With DFT-PBEsol, we obtain for CdHgZn2Se4 (P-42m, No. 111) (shear strain of +1.5% between the [110] and [001] directions) a lowest optical phonon at the zone centre (negative if imaginary) of 30.56 cm⁻¹.

Calculations on Pd2Cl5F3 (Cm, No. 8) with DFT-PBEsol yield a lowest optical phonon at the zone centre (negative if imaginary) of 58.82 cm⁻¹.

Calculations on Ti4NbCo (P4/mmm) (+4.5% shear strain between [001] and [100]) with MACE-MPA-0 (machine-learned potential) yield a lowest optical phonon at the zone centre (negative if imaginary) of 66.34 cm⁻¹.

Calculations on Cu2Hg2Sc2TeS5 (P1, No. 1) with PET-OMAD-S (machine-learned potential) yield a lowest optical phonon at the zone centre (negative if imaginary) of 25.60 cm⁻¹.